Crystal, Case, Method, Result
clean Ge(001)-2x1 with its in-plane lattice constant changed by −1.5%, "reaction AsH3(g) → AsH2* + H* (dissociative adsorption) at the two atoms of one dimer (bare Ge and bare Ge), 2.48 nm² cell", r²SCAN+rVV10, "As–Ge distance for the bond formed in the reaction, in the product 2.44 Å; H–Ge distance for the bond formed in the reaction, in the product 1.54 Å"
hydrogen-passivated silicon (001) surface with 2×1 periodicity, "reaction AsH3(g) + H* → AsH2* + H2(g) (exchange with a surface group; the two bonds swap partners) at a surface Ge atom next to Si, 2.36 nm² cell", r²SCAN+rVV10, "As–Ge distance for the bond formed in the reaction, in the product 2.44 Å"